DFT results

At the rev-vdW-DF2 level, the Mo-Zn compound MoZn<sub>7</sub> in Fm-3m shows a shortest Mo-Zn interatomic distance of 2.747 Å and a nearest-neighbour Zn-Zn distance of 2.747 Å.